Calculated properties

substitutional B on the Si sublattice at the (211) twin boundary in C11b MoSi2, one segregated atom for every 0.85 nm² of boundary by r2SCAN (remark: not checked against measurements) => E_seg at the most stable segregation site, relative to a substitutional site in bulk MoSi2 (negative if bound) -1.09 eV